Simulation summary

Formula & Case & Theory & Remark & Breaking N-H bond distance at the TS [angstrom] & TS imaginary mode frequency with a frozen slab (absolute value) [cm-1] & net adsorbate charge at the transition state from Bader analysis [e] & ZPE difference between transition state and initial state [eV] \\
\hline
the reaction NH2* → NH* + H* on Rh(111) & - & rev-vdW-DF2 & - & 1.41 & 1095 & -0.36 & -0.18 \\
*NH$_3$ → *NH$_2$ + *H on Mo(110) predosed with chlorine to 8.9 atoms nm⁻² & in-plane cell area 1.12 nm² & rev-vdW-DF2 & the barrier may be too high, as the path starts above the reactants' lowest state & 1.33 & 1265 & -0.27 & -0.17 \\
elementary step NH$_2$NH* + * → NH$_2$N* + H* on W(110) & - & rev-vdW-DF2 & - & 1.40 & 1328 & -0.76 & -0.20 \\
reaction Ti(N(CH3)2)2(NH)Cl* → Ti(N(CH3)2)2NCl* + H* on N/Ti-terminated TiN(100) & - & rev-vdW-DF2 & - & 1.39 & 1469 & -0.90 & -0.11 \\